First-principles data

free-standing (101) slab of polar orthorhombic (Pca21) HfO2 with 4 cation layers, polar axis c, with 1 × (OH⁻ added on the positive face and H⁺ added on the negative face) per 36 Å² cell / HSE06 on r²SCAN+rVV10 geometries (remark: this method missed its lab check; sensitive to the arrangement of H; the k-mesh can miss a band edge) / IE from the bulk valence band edge (P⁺ face): 7.16 eV / ionization energy from the bulk VBM at the negative polar surface: 7.27 eV
free-standing (110) slab of polar orthorhombic (Pca21) ZrO2 with 4 cation layers, polar axis c, bare / one-shot HSE06 on r²SCAN+rVV10 orbitals and geometries (remark: not checked against measurements; the k-mesh can miss a band edge) / average ionization potential of the two surfaces: 6.75 eV / EA (average of both surfaces): 1.48 eV / theoretical band-gap energy (counting any surface states): 5.27 eV
isolated slab with 6 metal-atom layers built from bulk antipolar Pbca Hf0.5Zr0.5O2 in the (001) orientation, indexed on a 10.0 × 5.2 × 5.1 Å cell, Hf and Zr in alternate planes, at -1.5% biaxial strain, bare / one-shot HSE06 on r²SCAN+rVV10 orbitals and geometries (remark: not checked against measurements; the k-mesh can miss a band edge) / average ionization potential of the two surfaces: 7.80 eV / EA (average of both surfaces): 2.70 eV / theoretical band-gap energy (counting any surface states): 5.10 eV
free-standing (001) slab of polar orthorhombic (Pca21) Hf0.5Zr0.5O2 with 6 cation layers, polar axis c, Hf and Zr in alternate planes, 1×2 cell, with 2 × (OH⁻ added on the positive face and H⁺ added on the negative face), doped with 2 Y for Hf and 1 O vacancy per 53 Å² cell, dopants in the middle layers / r²SCAN+rVV10 (remark: not checked against measurements; the doped film is only metastable; includes a lasting rearrangement of the host; sensitive to the arrangement of H; the k-mesh can miss a band edge) / ionization potential (IP) on the positive-polarization side: 6.77 eV / VBM depth below the vacuum level of the negative polar face: 6.55 eV / electron affinity of the positive polar surface: 2.70 eV / EA of the negatively polarized surface: 2.48 eV / theoretical band-gap energy (counting any surface states): 4.06 eV